CH₂ on Ru(0001) with preadsorbed ethylbenzene (1.3 molecules/nm²) (1.59 nm² cell, PhEt: ethylbenzene) was studied in rev-vdW-DF2, where its smallest bond length between C of the adsorbate and Ru of the surface equals 2.06 angstrom, its smallest bond length between H of the adsorbate and Ru of the surface equals 1.80 angstrom and its longest C–H bond in the adsorbed species equals 1.23 angstrom.
Within HSE06+rVV10 on r2SCAN+rVV10 geometries, one Sr atom on a free-standing pristine HfS₂ monolayer with the octahedral 1T structure (where it lands, in a periodic sheet of 48 atoms) (remark: the spin state depends on the k-mesh) is found to have an E_HOMO vs. vacuum level on the side with the atom of -3.72 eV and an absolute LUMO level on the vacuum scale, atom side of -3.45 eV.
the aqueous [Hf(C₄H₂O₄)(OH)₂(H₂O)₅] complex (dodecahedral, singlet, ligand bound by 1 carboxyl O; ligand, in any protonation state: maleate) was studied in ωB97M-V/SMD//B3LYP-D4 with 12 explicit outer waters, where its sum of IAO charges on the outer-shell water molecules equals -0.08 e.
Within r2SCAN-D4/SMD//B3LYP-D4 with 12 explicit outer waters, the aqueous equilibrium [VO(H2O)5]²⁺ + C5H7O2⁻ ⇌ [VO(C5H7O2)(H2O)3]⁺ + 2 H2O (ligand, in any protonation state: acetylacetonate) (remark: the same calculation in ωB97M-V/SMD missed its lab check; the method's mean absolute error on like measurements is 2.9 log units; a structure keeps a stray imaginary mode) is found to have a log10 of the stability constant at 25 °C of 14.6.
Within HSE06 on r2SCAN geometries, an O atom (bonded to 2 In and 2 Zn; 3.53 Å from the defect) at an O vacancy with one H 2.1 Å away (charge -1; as H on metal; the missing O was bonded to 3 In and 1 Zn; the metals nearest to the vacant site are In at 1.6 Å, In at 1.8 Å, Zn at 2.4 Å, In at 2.8 Å and In at 3.5 Å) in non-crystalline In–Ga–Zn oxide with [In]:[Ga]:[Zn] = 10:1:1 (remark: such values missed their lab check; a learned potential made the glass; it may ionize in a larger cell; metals trap two of the electrons, and in HSE06 such forms are almost never as stable as charge +1) is found to have a C_Q(¹⁷O) of 1.28 MHz.
A Zn atom (neighbours O at 1.90, 1.91 and 1.98 Å; nearest metal Zn at 3.03 Å; 3.19 Å from the defect) at interstitial H (charge +1; as a hydroxyl; nearest metals Zn at 2.5 Å, Zn at 2.6 Å, Zn at 2.6 Å, Zn at 2.7 Å and Zn at 2.7 Å) in gallium zinc oxide (amorphous, 1 Ga per 5 Zn) was studied in r2SCAN ΔSCF (remark: not checked against measurements; a learned potential made the glass; includes a lasting rearrangement of the glass; without the cell's charged background, about 0.2 eV higher per unit of positive charge), where its Zn 2p XPS binding energy shift vs. the mean over Zn atoms in the defect-free film equals 0.75 eV.
A Si atom (bonded to 4 N at 1.72 Å; 2.3 Å from the defect's centre; 1.0 Å into the amorphous Si3N4 from the interface) at interstitial H (charge 0; spin moment 1 μB; 0.3 Å into the Si from the interface) in a stack of Si(001)–Si₃N₄ interface was studied in r2SCAN ΔSCF on HSE06 geometries (remark: atoms' shifts narrowly missed their lab check; one small model of the interface; the mean of any spin-split line; the H stays a proton, with its electrons on the stack's own atoms; the frozen core made Si's shifts 12% too large in test molecules), where its Si 2p BE shift vs. the same atom without the defect equals 0.01 eV.
Within r2SCAN+rVV10//rev-vdW-DF2, Co(EtCp)2 adsorbed on Si-terminated CoSi2(111) precovered with 8.1 H per nm² (1.49 nm² cell) (remark: the same calculation in rev-vdW-DF2 missed its lab check on clean surfaces; the layer has a lower arrangement that the search missed) is found to have a ΔE_ads (negative for stable adsorption) of -1.37 eV.
Within PBE0-D3(BJ)/SMD//B3LYP-D4, cleavage of the In–O bond of In(OH)₂(H₂O)–OSi(OH)₃, a molecular model of indium silicate, by HF together with H₃O⁺ in water (3 further explicit waters, etchant at 1 mol/L, its parts already together, a path on which the metal first binds the new group) (remark: this method missed its lab check; the change with temperature is unreliable; the metal has fewer neighbors than in many solids, so may react far more easily than its film; the metal may hold too few waters; ωB97M-V's barriers on metals are below measured ones; forms with a further bridge, which can be much lower, were left out) is found to have a log10(k_Eyring/s⁻¹) per bond at 80 °C with 1 mol/L pre-associated etchant of 5.9.
the aqueous equilibrium [Ag(C2H3O2)(H2O)2] + C2H3O2⁻ ⇌ [Ag(C2H3O2)2]⁻ + 2 H2O (ligand, in any protonation state: acetate) was studied in ωB97M-V/C-PCM//B3LYP-D4 with no outer waters (remark: the same calculation in ωB97M-V/SMD missed its lab check), where its log10 of the stability constant at 25 °C equals 7.3.
Be incorporated on the B sublattice next to C incorporated on the B sublattice (Be(B)–C(B)) in hexagonal BN (at the measured lattice, charge -1, spin 1/2, about Cs symmetry, nucleus: B with 3 N at 1.44 to 1.45 Å, 2.47 Å from the atom with the most spin) was studied in DD-PBE0 on HSE06 geometries, where its ¹¹B isotropic HFCC equals 3.04 MHz, its ¹¹B anisotropic hyperfine constant b (A∥ = a + 2b) equals 2.31 MHz, its nuclear quadrupole coupling constant of ¹¹B equals 3.46 MHz and its integrated spin magnetization in the atom's Voronoi volume equals 0.039 electrons.
A Li interstitial defect (Liᵢ) in As₂Se₃ [#12] was studied in r2SCAN+rVV10, where its shortest Li–Se separation, defect charge +1 equals 2.67 angstrom.